DFT results

Gd5N (R-3m) by r²SCAN+rVV10 => mass density 7.94 g/cm^3, energy above the convex hull of competing phases 56 meV/atom, cohesive energy 4.94 eV/atom, density of states at the Fermi energy 0.64 per eV per atom